First-principles data

| Formula | Case | Theory | Si-O-Si angle [deg] |
|---|---|---|---|
| Si-I | H–O defect pair (H_i–O_i), charge +1, Cs symmetry, atom: the defect's O, with 2 Si as neighbours | r2SCAN | 138 |